Simulation summary

With DFT-PBEsol, we obtain for an α-In2Se3-type monolayer of In2Se3 (at -2% biaxial strain, uniform polarization reversal at fixed lattice) (remark: not checked against measurements; rough) a barrier out of a deeper well on the path of 73 meV per 5-atom cell.